Calculated properties

Q: What does MACE-MPA-0 (machine-learned potential) give for NiHfGe2Si2 (F222)?
A: The atomic volume is 15.5 Å^3/atom.

Q: What does PET-OMat-S (machine-learned potential) give for ordered Hf0.375Zr0.125Ti0.5Si (Pm)?
A: The atomic volume is 16.2 Å^3/atom.